{"formula": "HgBeZn2S2Se2", "sg": "P2, #3", "xc": "r2SCAN-L", "electron effective mass [mₑ]": 0.15}